[r2SCAN+DMFT at 600 K with a fixed double counting] ThFeAl4 (Cmcm), double counting: fixed, kelvin: 600, wavelength: 633: paramagnetic gap from the DMFT optics calculation = 0.0 eV, DMFT reflectance at 633 nm = 60 %, absorption coefficient at a wavelength of 633 nm from dynamical mean-field theory = 76.2 per μm, DMFT optical conductivity integrated up to 0.5 eV, normalized to the band-structure value = 92 %, solar absorptivity of the planar metal surface from dynamical mean-field theory = 38 %, light transmittance τv (metal film, thickness 10 nm, DMFT) = 15 %
[r2SCAN+DMFT at 600 K with a fixed double counting] AlNi₉La₂ (Cmmm), double counting: fixed, kelvin: 600, wavelength: 633: paramagnetic gap from the DMFT optics calculation = 0.0 eV, DMFT reflectance at 633 nm = 62 %, absorption coefficient at a wavelength of 633 nm from dynamical mean-field theory = 76.5 per μm, DMFT optical conductivity integrated up to 0.5 eV, normalized to the band-structure value = 92 %, solar absorptivity of the planar metal surface from dynamical mean-field theory = 37 %, light transmittance τv (metal film, thickness 10 nm, DMFT) = 23 %